Calculated properties

## OH-terminated α-quartz SiO₂(0001) (geminal silanols, 9.7 OH/nm²), etch step (*O)SiF3 + CH2F2(g) → *OCH2F + SiF4(g) (CH2F2 breaking the last Si-O back bond; once the site has reacted with 1 HF), cell area 1.44 nm²
HSE06-D3(BJ)//r²SCAN+rVV10 results
remark: not checked against measurements
ΔE (separated reactants → separated products): 0.16 eV

## the reaction CH3CH2CH2* → CH3CHCH2* + H* on Al-terminated Ni2Al3(10-11)
r²SCAN+rVV10//rev-vdW-DF2 results
remark: not checked against measurements
reaction energy for separately adsorbed reactants and products: -0.17 eV

## clean GaSb(110), etch step (*Br)(*Sb)GaBr2 → the surface without it + GaBr3(g) (GaBr3 leaving; once the site has reacted with 3 Br2), 1.58 nm² supercell
RPBE//r²SCAN+rVV10 results
remark: not checked against measurements
reaction energy to the separated products, at the best site found: -0.10 eV

## surface reaction SiH₃Cl_ad → SiH₂Cl_ad + H_ad on Si-terminated MoSi₂(112) (tetragonal phase) in the presence of 19.4 coadsorbed Mo per nm², supercell area of 1.24 nm²
RPBE//rev-vdW-DF2 results
remark: not checked against measurements; an adsorbed state may be short-lived; it may split as it lands
reaction energy for separately adsorbed reactants and products: -2.24 eV

## reaction Zr(CH2)(CH3)Cp2* → Zr(CH3)Cp2* + CH2* on Al-terminated D023-ZrAl3(110)
RPBE//rev-vdW-DF2 results
remark: this method puts whole depositions too far uphill
reaction energy for separately adsorbed reactants and products: -0.07 eV

## H₂O₂* → 2 OH* on Cl-precovered Ir(111) (7.8 Cl/nm²), supercell area of 1.03 nm²
optB88-vdW//rev-vdW-DF2 results
remark: not checked against measurements; the layer rearranges into a higher form than its reference, and a lower one may exist; the search may have missed a lower arrangement of the layer
reaction energy for separately adsorbed reactants and products: -1.89 eV

## SiH₃Cl* dissociation to SiH₂Cl* and H* on the Co/Si-terminated CoSi(100) surface at a preadsorbed PF₃ coverage of 4.3 nm⁻², supercell area of 1.17 nm²
optB88-vdW//rev-vdW-DF2 results
remark: not checked against measurements; it may split as it lands
reaction energy for separately adsorbed reactants and products: -0.07 eV

## Mo(NH₃)(PF₃)* → Mo(NH₃)* + PF₃* on the Mo/N-terminated β-Mo₂N(001) surface
RPBE//rev-vdW-DF2 results
remark: this method puts whole depositions too far uphill
reaction energy for separately adsorbed reactants and products: -0.07 eV